DFT results

| Crystal | System | Theory | Remark | Result |
|---|---|---|---|---|
| a bilayer of MoSSe (S-Mo-Se from the bottom) on MoSSe (Se-Mo-S from the bottom) in AbA AbA stacking | under a vertical pressure of 2 GPa, sites lettered from the bottom, anions in capitals | LDA | not checked against measurements | generalised stacking-fault enthalpy measured from the AbA BcB registry 156.59 meV per unit cell; interlayer distance between facing atomic planes 3.360 Å |
| H/Si(111) (H-capped everywhere but the reacting site) | band of the rock of BH3 bonded to Si (2 modes per cell) at the reacting site after the step B2H6(g) → BH3* + BH3(g) (at two neighbouring top atoms (bare Si and bare Si)), computational cell 1.2 nm² in area | rev-vdW-DF2 | not checked against measurements; the product may have lower forms | infrared band strength per cell for out-of-plane polarisation 5.3 km/mol |